Computed values

Compound & Space group & Functional & Result \\
\hline
MnAl2Se3S & P1 & r2SCAN shifted to the HSE06 gap & refractive index at 589 nm (at 13° from c) 2.34; refractive index at 589 nm (at 41° from a) 2.36; refractive index at 589 nm (at 30° from b) 2.37 \\
RbPu3Br8 & Pm-3m & r2SCAN+rVV10 & states at Fermi level with spin-orbit coupling 1.10 per eV per atom \\